First-principles data

formula, space group, case, theory, heat of formation [eV atom⁻¹]
FeTiSnO6, #163, -, r²SCAN+U+rVV10, -2.0
Zn3InN3, P42/nmc, no spin, r2SCAN, 0.1
FeCrN2, #122, -, r2SCAN, -0.4
ordered CsGe0.5Si0.5, #195, -, r2SCAN, -0.2
Fe8V7O24, #146, -, r²SCAN+U, -2.1
ErZrSbO5, #13, -, r2SCAN, -3.1
H-phase Ti2CS, -, -, r2SCAN, -1.4
Ti(CO3)2, #14, -, r²SCAN+rVV10, -2.0
Y2RuO5, #12, -, r²SCAN+rVV10, -2.9
Y7NiB13, #174, -, r2SCAN, -0.6
Fr2Nd2MgCdPo6, #38, -, r²SCANh, -1.2
Cs2K2PtC2I2, #12, -, r²SCAN+rVV10, -0.8